Q: What does a mean-field microkinetic model on optB88-vdW//rev-vdW-DF2 (worse than guessing on published processes) give for Rh-on-Rh(211) thermal ALD with bis(ethylene)(cyclopentadienyl)rhodium dosed before NH3 in each cycle (doses: 10 Pa for 2 s then 100 Pa for 10 s, with 5 s purges) (remark: this model missed its lab check; every site acts as a step edge in the model; the precursor already loosens a ligand as it lands; the model has no sink for the precursor's carbon, so any that stays limits growth; self-limited growth)?
A: The net GPC (Rh, 400 °C) is 2.0 atoms/nm².